Task: estimate the RPBE result for W solute at the Rh Σ5(210)[001] STGB (fcc) (solute coverage 1.24 atoms/nm²) (remark: the same calculation in r2SCAN missed its lab check).
Answer: segregation energy from its most stable site in bulk Rh (negative if bound) (most stable site) -0.06 eV